Computed values

Calculations on Sn_Sb in Sr3BSbO3 [P6_3/mmc] (substituted fraction x = 1/6) with PBEsol yield a theoretical widest gap near the Fermi level of 1.599 eV and a theoretical gap between filled and empty levels of 0.000 eV.
With HSE06, we obtain for a (10-10)-oriented surface of BaV2CoO8 [P-3] (4.5 Å thick film) a largest spin moment on one atom of 1.150 μB.
Calculations on Pb_Sb in CoZnSb [F-43m] (substituted fraction x = 1/8) with HSE06 yield a density of states within about 0.4 eV of the Fermi level of 0.501 states/eV per atom.
Calculations on neutral V_B (10-fold site) in Mn5B3 [Fmmm] (Mn-rich limit, 32-atom supercell) with r2SCAN+rVV10 yield a defect formation energy of 1.9 eV.
Calculations on Pt3Cu17AuZn3 [C2] with r2SCAN-L yield a density of states within about 0.4 eV of the Fermi level of 0.339 states/eV per atom.
Calculations on neutral v_V (6-fold site) in V3GaC2 [P6_3/mmc] (supercell size: 48 atoms, reference: pure elements) with BEEF-vdW (remark: doubtful: it includes the strain energy of another functional's geometry) yield a defect formation energy of 4.8 eV.
With r²SCAN, we obtain for a (11-20)-oriented surface of ordered Mg0.2Cd0.8Te [R3m] (9.2 Å thick film) an electron affinity of 3.6 eV.
With WC, we obtain for Sr2Pt4Si3 [I-4m2] a density of states within about 0.2 eV of the Fermi level of 0.607 states/eV per atom.